crystal, space group, system, functional, remark, result
MoPtNi2, Pnma, "neutral antisite molybdenum on the nickel sublattice (site 2 of 2), 32 atoms/cell", BEEF-vdW, -, density of states within about 0.4 eV of the Fermi level 0.818 states/eV per atom
In5Ga2Te5Se2, P1, "neutral selenium vacancy (next to 6 In), 42 atoms/cell", DFT-PBEsol, -, density of states within about 0.4 eV of the Fermi level 0.381 states/eV per atom
Ti3Ir2NiAl3, P-62m, "neutral Ti vacancy, 27-atom cell", DFT-PBEsol, -, density of states within about 0.4 eV of the Fermi level 0.597 states/eV per atom
Pd4Zn2SnGe, P4/mmm, "neutral palladium vacancy, 32 atoms/cell", HSEsol, -, density of states within about 0.4 eV of the Fermi level 0.311 states/eV per atom
kappa-Zr9Mo4O3, -, "hafnium substitutional on zirconium (14-fold site), 1 of 18 replaced", WC, -, density of states within about 0.4 eV of the Fermi level 0.699 states/eV per atom
Cu2PdSiTe4, I-42m, -, vdW-DF-cx, -, density of states within about 0.4 eV of the Fermi level 0.533 states/eV per atom
Zr2PdSi2, P4/mbm, "neutral antisite palladium on the zirconium sublattice, 40 atoms/cell", DFT-r2SCAN, "doubtful: the average over energy may be far from the value at the Fermi level itself, and can even change the other way", density of states within about 0.4 eV of the Fermi level 0.404 states/eV per atom
TaMn2S6, -, sheet, AM05, -, density of states within about 0.4 eV of the Fermi level 0.409 states/eV per atom; spin polarisation near the Fermi level -47.99 %; largest spin moment on one atom 2.356 μB
PtPd4Se8, R-3m, "Mo substituting for Pd (site 1 of 2), 25% Mo", DFT-r2SCAN, -, density of states within about 0.4 eV of the Fermi level 0.518 states/eV per atom
La3Pt4Ge4, Immm, -, BEEF-vdW, -, density of states within about 0.4 eV of the Fermi level 0.666 states/eV per atom
ScCuZnAl, F-43m, "titanium substitutional on scandium, 1 of 8 replaced", SOGGA, -, density of states within about 0.4 eV of the Fermi level 0.323 states/eV per atom
Rh5Sn, Cmmm, -, DFT-r2SCAN, -, density of states within about 0.4 eV of the Fermi level 1.117 states/eV per atom
Ta3Ru, P4/mmm, "gold substitutional on ruthenium, 1 of 8 replaced", DFT-PBEsol, -, density of states within about 0.4 eV of the Fermi level 0.622 states/eV per atom
LaSnBi2, C2/m, -, DFT-r2SCAN, -, density of states within about 0.4 eV of the Fermi level 0.603 states/eV per atom
ordered Zr0.2Ti0.8Fe, P4/mmm, "neutral antisite titanium on the zirconium sublattice, 40 atoms/cell", r²SCAN+rVV10, doubtful, density of states within about 0.4 eV of the Fermi level 0.358 states/eV per atom
PuRu2, Fd-3m, -, DFT-r2SCAN, doubtful, density of states within about 0.4 eV of the Fermi level 1.472 states/eV per atom; spin polarisation near the Fermi level 60.34 %; largest spin moment on one atom 4.858 μB
V4MoRh5, P4/mmm, "Nb substituting for V (site 2 of 2), 25% Nb", DFT-PBEsol, -, density of states within about 0.4 eV of the Fermi level 0.958 states/eV per atom
Fe2Ni9Zn, P4/mmm, -, DFT-PBEsol, -, density of states within about 0.4 eV of the Fermi level 0.841 states/eV per atom; spin polarisation near the Fermi level -44.30 %; largest spin moment on one atom 2.780 μB
LaZnIn, P63mc, "tin substitutional on indium, 1 of 8 replaced", vdW-DF2, -, density of states within about 0.4 eV of the Fermi level 0.462 states/eV per atom
Mn3Se4Te2, P3m1, "neutral selenium vacancy (site 1 of 4), 36 atoms/cell", DFT (LDA), -, density of states within about 0.4 eV of the Fermi level 0.438 states/eV per atom; spin polarisation near the Fermi level 42.79 %; net spin moment of the cell 38.41 μB; largest spin moment on one atom 3.975 μB
SrCu, P63/mmc, -, AM05, doubtful, density of states within about 0.4 eV of the Fermi level 0.575 states/eV per atom
Sr3InO, Pm-3m, "gallium substitutional on indium, 1 of 8 replaced", DFT-r2SCAN, -, density of states within about 0.4 eV of the Fermi level 0.629 states/eV per atom
La2PtAl3, R-3m, "indium substitutional on aluminum, 1 of 12 replaced", rev-vdW-DF2, -, density of states within about 0.4 eV of the Fermi level 0.612 states/eV per atom
MgCu5, F-43m, "zinc substitutional on magnesium, 1 of 4 replaced", DFT-PBEsol, -, density of states within about 0.4 eV of the Fermi level 0.336 states/eV per atom
IrPtSi, F-43m, -, SCAN+rVV10, -, density of states within about 0.4 eV of the Fermi level 0.249 states/eV per atom
BaMg2Zn2Ge2, R-3m, "gallium substitutional on germanium, 1 of 8 replaced", DFT-HSE06, doubtful, density of states within about 0.4 eV of the Fermi level 0.229 states/eV per atom
VCr5, Cmmm, -, HISS, -, density of states within about 0.4 eV of the Fermi level 0.397 states/eV per atom
Au3Ag, Cmmm, "copper substitutional on silver, 1 of 8 replaced", HSEsol, -, density of states within about 0.4 eV of the Fermi level 0.222 states/eV per atom
Mg4RhNi, I422, "neutral antisite nickel on the magnesium sublattice, 24 atoms/cell", DFT-PBEsol, -, density of states within about 0.4 eV of the Fermi level 0.586 states/eV per atom
SrPdAuSn2, Cmme, -, DFT-r2SCAN, -, density of states within about 0.4 eV of the Fermi level 0.402 states/eV per atom
Mn2Fe2CoPd2Ni, Fmmm, -, DFT-HSE06, "doubtful: the run may have ended in a false, metastable or unconverged electronic or spin state", density of states within about 0.4 eV of the Fermi level 0.345 states/eV per atom; spin polarisation near the Fermi level -42.61 %
Nb2MoWB2, Pm, -, TM, -, density of states within about 0.4 eV of the Fermi level 0.334 states/eV per atom